NiAs-type NiSb, +0.75% biaxial strain parallel to (0001) by GGA-PBE -> strain normal to the (0001) plane -0.635 %
BaSn3O4 (Cm) by LDA -> formation energy -1.79 eV/atom
Ge2MoCrTe6, two-dimensional structure by rVV10 -> largest spin moment on one atom 3.141 μB
W2CuAl5 (P4/mmm), -0.8% biaxial strain in the (110) plane by GGA-PBE (remark: doubtful) -> density of states within about 0.2 eV of the Fermi level 0.120 states/eV per atom, mean in-plane stress, positive in tension -3.228 GPa